compound  symmetry  case  functional  calculated E_g (direct) [eV]
HfZrO4  C2/m  -0.5% biaxial strain in the (010) plane  PBEsol  3.532